Computed values

Calculations on Cu$_{7}$Ag intermetallic (P$\bar{6}$m2) with r2SCAN yield a cell volume per atom of 12.3 Å3/atom. Calculations on HfWZr$_{2}$C$_{4}$ (hafnium tungsten zirconium carbide) (R$\bar{3}$m) with PET-MAD-S 1.6 (machine-learned potential) yield a cell volume per atom of 12.1 Å3/atom. Calculations on Au$_{3}$Ni$_{4}$In$_{2}$ intermetallic (C2/m) (ε$_{biax}$ = +2% in the (001) plane) with PET-OMAD-S (machine-learned potential) yield a cell volume per atom of 14.8 Å3/atom. Calculations on Y$_{3}$Tl intermetallic (Pm$\bar{3}$m) with PBEsol yield a cell volume per atom of 27.4 Å3/atom.